Calculated properties

We ran DFT (PBEsol) on rhombohedral CdPb3Se3Te (R3m, rhombohedral) and found that its ε_s is 26.6.

We ran DFT (PBEsol) on monoclinic Cs2CaCd2Se4 (C2/m, monoclinic) and found that its ε_s is 11.4.